{"compound": "Cu3Sn (001) deposited on BaWO4 (001)", "method": "r2SCAN+rVV10", "shortest distance across the interface [angstrom]": 2.36, "interface dipole Δ [eV]": 0.947}
{"compound": "RbTmO2 (10-14)/SrBi2O4 (100)", "method": "r2SCAN+rVV10 with HSE06 band edges", "remark": "4f levels left out", "VBO (RbTmO2 − SrBi2O4) [eV]": 0.254, "CBO (RbTmO2 − SrBi2O4) [eV]": 1.84}
{"compound": "Gd2Ti2O7 (100) deposited on KPrO2 (10-14)", "method": "r2SCAN+rVV10", "interfacial work of separation [J/m²]": 1.37, "shortest distance across the interface [angstrom]": 1.99, "interface dipole Δ [eV]": 3.50}
{"compound": "β-AlGaO3/β-(AlxGa1−x)2O3 (x = 0.25) interface on β-AlGaO3(−201)", "method": "a dielectric-dependent hybrid+SOC", "CBO (β-Al0.5Ga1.5O3 − β-AlGaO3) [eV]": -0.518, "computed E_g(β-AlGaO3) [eV]": 6.33, "computed E_g(β-Al0.5Ga1.5O3) [eV]": 5.65}
{"compound": "SiSe2 (100) contacted by tetragonal YSi2 (103)", "method": "r2SCAN+rVV10 with HSE06 band edges", "remark": "this method failed a lab check: a barrier's change between two metals on one substrate", "Schottky barrier height for electrons [eV]": 0.445, "Schottky barrier height for holes [eV]": 2.21}
{"compound": "B6As (10-11) deposited on CaTe (100)", "method": "r2SCAN+rVV10", "interfacial work of separation [J/m²]": 0.759, "shortest distance across the interface [angstrom]": 2.28, "interface dipole Δ [eV]": 2.70}
{"compound": "Hf4 N3", "space_group": "R-3m", "method": "r²SCAN", "shear modulus [GPa]": 151, "Young's modulus of elasticity [GPa]": 374}
{"compound": "fcc Co (110) deposited on Rb2SnCl6 (110), lattice match 3", "method": "r2SCAN+rVV10", "shortest distance across the interface [angstrom]": 2.25, "interface dipole Δ [eV]": 0.0681}
{"compound": "ZnGa2Se4 (100)/ZnO (11-20)", "method": "r2SCAN+rVV10 with HSE06 band edges", "VBO (ZnGa2Se4 − ZnO) [eV]": -0.550, "CBO (ZnGa2Se4 − ZnO) [eV]": -0.643}
{"compound": "monolayer α-In2Se3 (tetrahedral In down) on VSe2", "method": "r2SCAN+rVV10 with HSE06 band edges", "remark": "this method failed a lab check: a barrier's change between two contacts, against spectra", "Schottky barrier height for electrons [eV]": 1.15, "Schottky barrier height for holes [eV]": 0.392}
{"compound": "MgB2 (10-11) deposited on Ru (10-10), lattice match 3", "method": "r2SCAN+rVV10", "interfacial work of separation [J/m²]": 4.14, "shortest distance across the interface [angstrom]": 1.97, "contact potential difference (CPD) [eV]": -1.28}
{"compound": "GaN/In0.1875Al0.25Ga0.5625N interface on GaN(10−10)", "method": "HSE06+SOC", "CBO (In0.1875Al0.25Ga0.5625N − GaN) [eV]": -0.210, "computed E_g(GaN) [eV]": 3.22, "computed E_g(In0.1875Al0.25Ga0.5625N) [eV]": 3.07}
{"compound": "LaOCl (001)/monoclinic Ga2O3 (100)", "method": "r2SCAN+rVV10 with HSE06 band edges", "VBO (LaOCl − Ga2O3) [eV]": -0.261, "CBO (LaOCl − Ga2O3) [eV]": 1.17}
{"compound": "Fm-3m ScS(100) on Pm-3m YZn(110)", "method": "r2SCAN+rVV10", "interfacial work of separation [J/m²]": 1.33, "shortest distance across the interface [angstrom]": 2.78, "contact potential difference (CPD) [eV]": -1.05}
{"compound": "NbSe2 (0001) deposited on Cu (111), lattice match 2", "method": "r2SCAN+rVV10", "interfacial work of separation [J/m²]": 1.49, "shortest distance across the interface [angstrom]": 2.37, "contact potential difference (CPD) [eV]": 0.822}
{"compound": "SiO2 (001) [P43212] contacted by NbAs (001)", "method": "r2SCAN+rVV10 with HSE06 band edges", "remark": "this method failed a lab check: a barrier's change between two metals on one substrate", "Schottky barrier height for electrons [eV]": 2.95, "Schottky barrier height for holes [eV]": 4.64}